Simulation summary

Q: What does HSE06, corrected for spin-orbit coupling give for CaSnSiO₅ (C2/c)?
A: The calculated band gap is 5.35 eV.